First-principles data

Crystal, Symmetry, Method, Mean Bader basin volume (Zr) [Å³], Mean Bader basin volume (Pt) [Å³], Mean Bader basin volume (Zn) [Å³]
intermetallic Zr2Pt9Zn, P4/mmm, r2SCAN, 11.3, 17.4, 10.2